formula	space group	functional	volume per atom [Å³/atom]
monoclinic RbCrCl3	C2/c	r2SCAN+U+rVV10	25.9
monoclinic CuFeO(AsO4)	C2/c	r2SCAN+U	11.5